First-principles data

| compound | case | functional | remark | solute binding energy relative to a substitutional site in bulk CoSi2, negative if bound [eV] |
|---|---|---|---|---|
| CoSi2 (fluorite, C1), Σ11 (113)[1-10] symmetric tilt GB, Cl on Co site | substitutional at a Co site 3.5 Å from the GB plane, one solute per 0.94 nm² | r2SCAN | not checked against measurements | 0.83 |